{"formula": "thermal ALD of Rh on Rh(111) from Rh(acac)(cod), then O2, then NH3", "case": "doses: 10 Pa for 2 s then 100 Pa for 10 s then 100 Pa for 10 s, with 5 s purges, acac: acetylacetonate, cod: 1,5-cyclooctadiene", "xc": "a mean-field microkinetic model on r²SCAN+rVV10//rev-vdW-DF2 (worse than guessing on published processes)", "remark": "this model missed its lab check; the model has no sink for the precursor's carbon, so any that stays limits growth; the slab's lower magnetic state isn't used; no growth of Rh, with solid C favoured; that may be false, as this functional puts deposition too far uphill", "net Rh gain per ALD cycle at a substrate temperature of 100 °C [atoms/nm²]": 0.00}